wurtzite-derived Zn2SbN3 (space group Cmc21), neutral N vacancy by r²SCAN with the RPA's correction → vacancy formation energy for the most electronegative species with RPA correction 0.16 eV
barium metatantalate (space group P3̄1m), neutral O vacancy defect by r²SCAN with the RPA's correction → vacancy formation energy for the most electronegative species with RPA correction 6.22 eV